crystal & symmetry & system & theory & remark & result \\
\hline
baddeleyite-type HfO2 & - & (F_i + Ba_Hf) complex, charge 0, spin 1/2, about C1 symmetry, nucleus: O with 3 Hf at 2.05 to 2.16 Å and 1 O at 2.33 Å, 2.33 Å from the atom with the most spin & DD-PBE0 on HSE06 geometries & a lower, rearranged state exists & ¹⁷O A_iso -32.8 MHz; A_dip(¹⁷O) (A∥ = A_iso + 2A_dip) -32.0 MHz; quadrupolar coupling constant χ of oxygen-17 -2.53 MHz; N↑ − N↓ in the atom's Voronoi cell 0.191 electrons \\
monoclinic ZrO2 & P21/c & Ti on Zr's site next to a vacancy of O, charge +1, spin 1/2, on the O site with 3 Zr at a mean 2.09 Å, about C1 symmetry, nucleus: O with 2 Zr at 2.00 to 2.12 Å and 1 Ti at 2.11 Å, 2.11 Å from the atom with the most spin & DD-PBE0 on HSE06 geometries & - & ¹⁷O A_iso 3.52 MHz; A_dip(¹⁷O) (A∥ = A_iso + 2A_dip) -2.16 MHz; N↑ − N↓ in the atom's Voronoi cell 0.016 electrons \\
α-Al2O3 & R-3c & Mg on Al's site next to Y on Al's site, charge +2, spin 3/2, about C1 symmetry, nucleus: O with 3 Al at 1.87 to 2.02 Å, 4.75 Å from the atom with the most spin & hybrid DFT (HSE06) & - & ¹⁷O A_iso -15.0 MHz; A_dip(¹⁷O) (A∥ = A_iso + 2A_dip) -35.7 MHz; quadrupolar coupling constant χ of oxygen-17 -11.5 MHz; EFG asymmetry parameter η 0.26; N↑ − N↓ in the atom's Voronoi cell 0.669 electrons; s-projected spin magnetization within the atom's PAW sphere 0.010 electrons \\